With r2SCAN, we obtain for the (110) surface of Zr2PdAl [P4/mmm] (10.6 Å film) a mean distance to the nearest neighbour of 2.857 Å, a distance between the film's outermost nuclei of 8.620 Å and a shortest distance between two atoms of 2.810 Å.

With r2SCAN, we obtain for the (10$\bar{1}$0) facet of PdCu$_3$ [P6$_3$/mmc] (film 9.0 angstroms in thickness) a mean distance to the nearest neighbour of 2.506 Å, a distance between the film's outermost nuclei of 7.322 Å and a shortest distance between two atoms of 2.456 Å.

With r2SCAN, we obtain for the (11$\bar{2}$0) facet of TaTi$_2$O$_6$ [P$\bar{3}$1m] (film 7.4 angstroms in thickness) a mean distance to the nearest neighbour of 1.902 Å, a distance between the film's outermost nuclei of 7.048 Å and a shortest distance between two atoms of 1.836 Å.

Calculations on the (010) facet of AgCdInS$_3$ [Cm] (film 8.1 angstroms in thickness) with HSE06 yield a mean distance to the nearest neighbour of 2.451 Å, a distance between the film's outermost nuclei of 6.868 Å and a shortest distance between two atoms of 2.382 Å.